At the r2SCAN+rVV10 level, the etch step F(g) → F (on the site's own Si), with the surface's Ge-Si (the named bond) parted (the first reaction of F• near the Si-Ge back bond of (*Ge)2(*SiF)SiF; Ge in place of two of the site's Si neighbours) on Si(100)-(2×1), with one F on each dimer atom (1.18 nm² cell) (remark: the etchant has already bound at the start; the saddle may be that of another motion) shows a r(Si-F) at the TS, bond formed of 2.46 Å and a lower-bound estimate of the imaginary harmonic frequency at the transition state of 111 1/cm.
According to r2SCAN+rVV10, the etch step (*Ge)Si(OH)3 + HF(g) → *GeH + SiF(OH)3(g) (HF breaking the last Si-Ge back bond) on Ge(111), with one H on each top Ge atom (1.25 nm² cell) has a Si-F distance at the transition state (a bond that the reaction forms) of 2.09 Å, a Ge-H distance at the transition state (a bond that the reaction forms) of 1.79 Å, a fluorine–hydrogen separation in the transition state for the bond that breaks of 1.27 Å, a silicon–germanium separation in the transition state for the bond that breaks of 2.72 Å and a TS imag. freq. (lower limit) of 852 1/cm.
According to r2SCAN+rVV10, the etch step (*CH2)SiF(CH3)2 + HF(g) + H2O(g) → *CH3 + H2O(g) + SiF2(CH3)2(g) (HF breaking the last Si-C back bond, with H2O as the proton's relay) on α-cristobalite SiO₂ cut along the (101) plane and hydroxylated to 4.9 Q³ Si–OH groups per nm² (supercell cross-section 1.63 nm²) has a Si-F distance at the transition state (a bond that the reaction forms) of 1.73 Å, a O-H distance at the transition state (a bond that the reaction forms) of 0.98 Å, a C-H distance at the transition state (a bond that the reaction forms) of 1.31 Å, a fluorine–hydrogen separation in the transition state for the bond that breaks of 1.84 Å, an oxygen–hydrogen separation in the transition state for the bond that breaks of 1.37 Å and a silicon–carbon separation in the transition state for the bond that breaks of 2.02 Å.